ZrPt$_{5}$Si in P4/mmm | DFT-r2SCAN | mean atoms-in-molecules (AIM) basin volume for Zr 11.3 Å³ | mean atoms-in-molecules (AIM) basin volume for Pt 18.4 Å³ | mean atoms-in-molecules (AIM) basin volume for Si 8.0 Å³
RbCuGa$_{2}$Br$_{8}$ in P$\bar{3}$ | r2SCAN+rVV10 | mean atoms-in-molecules (AIM) basin volume for Rb 29.9 Å³ | mean atoms-in-molecules (AIM) basin volume for Cu 13.1 Å³ | mean atoms-in-molecules (AIM) basin volume for Ga 12.9 Å³ | mean atoms-in-molecules (AIM) basin volume for Br 35.3 Å³
Ni$_{13}$Pt$_{3}$ in Amm2 | DFT-r2SCAN | mean atoms-in-molecules (AIM) basin volume for Ni 10.5 Å³ | mean atoms-in-molecules (AIM) basin volume for Pt 16.2 Å³
ZnGa$_{8}$Al$_{5}$ in I$\bar{4}$ | DFT-r2SCAN | mean atoms-in-molecules (AIM) basin volume for Zn 17.9 Å³ | mean atoms-in-molecules (AIM) basin volume for Ga 21.2 Å³ | mean atoms-in-molecules (AIM) basin volume for Al 13.4 Å³
Ca$_{3}$AlN$_{3}$ in Cmce | DFT-r2SCAN | mean atoms-in-molecules (AIM) basin volume for Ca 12.6 Å³ | mean atoms-in-molecules (AIM) basin volume for Al 3.9 Å³ | mean atoms-in-molecules (AIM) basin volume for N 19.3 Å³
Li$_{4}$HoEr$_{3}$S$_{8}$ in R$\bar{3}$m | DFT-r2SCAN | mean atoms-in-molecules (AIM) basin volume for Li 3.9 Å³ | mean atoms-in-molecules (AIM) basin volume for Ho 14.8 Å³ | mean atoms-in-molecules (AIM) basin volume for Er 14.4 Å³ | mean atoms-in-molecules (AIM) basin volume for S 30.7 Å³
SrMnSn in P4/nmm | DFT-r2SCAN | mean atoms-in-molecules (AIM) basin volume for Sr 21.9 Å³ | mean atoms-in-molecules (AIM) basin volume for Mn 18.2 Å³ | mean atoms-in-molecules (AIM) basin volume for Sn 44.1 Å³
La$_{4}$MgPt in F$\bar{4}$3m | DFT-r2SCAN | mean atoms-in-molecules (AIM) basin volume for La 31.5 Å³ | mean atoms-in-molecules (AIM) basin volume for Mg 31.3 Å³ | mean atoms-in-molecules (AIM) basin volume for Pt 33.8 Å³
Li$_{4}$Y$_{3}$SbS$_{8}$ in R$\bar{3}$m | DFT-r2SCAN | mean atoms-in-molecules (AIM) basin volume for Li 4.0 Å³ | mean atoms-in-molecules (AIM) basin volume for Y 14.2 Å³ | mean atoms-in-molecules (AIM) basin volume for Sb 19.2 Å³ | mean atoms-in-molecules (AIM) basin volume for S 31.2 Å³
SrGe$_{2}$As$_{2}$ in P4$_{2}$mc | r2SCAN+rVV10 | mean atoms-in-molecules (AIM) basin volume for Sr 20.7 Å³ | mean atoms-in-molecules (AIM) basin volume for Ge 20.8 Å³ | mean atoms-in-molecules (AIM) basin volume for As 31.4 Å³
Pb$_{3}$Ho$_{2}$Sn$_{3}$S$_{12}$ in Pmc2$_{1}$ | DFT-r2SCAN | mean atoms-in-molecules (AIM) basin volume for Pb 23.3 Å³ | mean atoms-in-molecules (AIM) basin volume for Ho 15.4 Å³ | mean atoms-in-molecules (AIM) basin volume for Sn 15.2 Å³ | mean atoms-in-molecules (AIM) basin volume for S 26.2 Å³
Rb$_{2}$CuZnF$_{6}$ in Pmmm | r2SCAN+U | mean atoms-in-molecules (AIM) basin volume for Rb 21.3 Å³ | mean atoms-in-molecules (AIM) basin volume for Cu 8.9 Å³ | mean atoms-in-molecules (AIM) basin volume for Zn 8.4 Å³ | mean atoms-in-molecules (AIM) basin volume for F 13.0 Å³
Sr2BiAmO6 in P21/c | DFT-r2SCAN | mean atoms-in-molecules (AIM) basin volume for Sr 17.1 Å³ | mean atoms-in-molecules (AIM) basin volume for Bi 16.9 Å³ | mean atoms-in-molecules (AIM) basin volume for Am 14.7 Å³ | mean atoms-in-molecules (AIM) basin volume for O 15.1 Å³
Ba$_{4}$PtGa$_{3}$ in Pmm2 | DFT-r2SCAN | mean atoms-in-molecules (AIM) basin volume for Ba 32.8 Å³ | mean atoms-in-molecules (AIM) basin volume for Pt 37.6 Å³ | mean atoms-in-molecules (AIM) basin volume for Ga 33.4 Å³
Ca$_{3}$ScMg$_{4}$ in P4/mmm | DFT-r2SCAN | mean atoms-in-molecules (AIM) basin volume for Ca 18.1 Å³ | mean atoms-in-molecules (AIM) basin volume for Sc 21.0 Å³ | mean atoms-in-molecules (AIM) basin volume for Mg 39.3 Å³
Ta$_{2}$V$_{3}$Ge in P6$_{3}$/mmc | DFT-r2SCAN | mean atoms-in-molecules (AIM) basin volume for Ta 17.3 Å³ | mean atoms-in-molecules (AIM) basin volume for V 12.3 Å³ | mean atoms-in-molecules (AIM) basin volume for Ge 17.8 Å³
Ba$_{3}$Sr$_{2}$Cu in C2/m | DFT-r2SCAN | mean atoms-in-molecules (AIM) basin volume for Ba 47.1 Å³ | mean atoms-in-molecules (AIM) basin volume for Sr 71.8 Å³ | mean atoms-in-molecules (AIM) basin volume for Cu 43.1 Å³
Cs3SrMg2H9 in P-3m1 | DFT-r2SCAN | mean atoms-in-molecules (AIM) basin volume for Cs 33.6 Å³ | mean atoms-in-molecules (AIM) basin volume for Sr 19.6 Å³ | mean atoms-in-molecules (AIM) basin volume for Mg 6.6 Å³ | mean atoms-in-molecules (AIM) basin volume for H 13.8 Å³
Sr$_{2}$Pd$_{4}$Sn$_{3}$As in P$\bar{4}$m2 | DFT-r2SCAN | mean atoms-in-molecules (AIM) basin volume for Sr 19.4 Å³ | mean atoms-in-molecules (AIM) basin volume for Pd 23.3 Å³ | mean atoms-in-molecules (AIM) basin volume for Sn 23.8 Å³ | mean atoms-in-molecules (AIM) basin volume for As 23.2 Å³
C11H13ClF3N3O4S3 in Cc | r2SCAN+rVV10 | mean atoms-in-molecules (AIM) basin volume for C 8.6 Å³ | mean atoms-in-molecules (AIM) basin volume for H 5.4 Å³ | mean atoms-in-molecules (AIM) basin volume for O 17.9 Å³ | mean atoms-in-molecules (AIM) basin volume for N 13.6 Å³ | mean atoms-in-molecules (AIM) basin volume for S 11.7 Å³ | mean atoms-in-molecules (AIM) basin volume for Cl 29.1 Å³
MgTi2Ir2 in P4/mbm | DFT-r2SCAN | mean atoms-in-molecules (AIM) basin volume for Mg 7.0 Å³ | mean atoms-in-molecules (AIM) basin volume for Ti 9.7 Å³ | mean atoms-in-molecules (AIM) basin volume for Ir 27.6 Å³
NaAgMn2Cl6 in R3 | r2SCAN+U | mean atoms-in-molecules (AIM) basin volume for Na 9.3 Å³ | mean atoms-in-molecules (AIM) basin volume for Ag 20.9 Å³ | mean atoms-in-molecules (AIM) basin volume for Mn 11.5 Å³ | mean atoms-in-molecules (AIM) basin volume for Cl 28.9 Å³
CrNi$_{2}$Ru in Pmmn | DFT-r2SCAN | mean atoms-in-molecules (AIM) basin volume for Cr 9.6 Å³ | mean atoms-in-molecules (AIM) basin volume for Ni 11.2 Å³ | mean atoms-in-molecules (AIM) basin volume for Ru 15.1 Å³
Hf8Rh2O in C2/m | DFT-r2SCAN | mean atoms-in-molecules (AIM) basin volume for Hf 18.4 Å³ | mean atoms-in-molecules (AIM) basin volume for Rh 24.1 Å³ | mean atoms-in-molecules (AIM) basin volume for O 10.9 Å³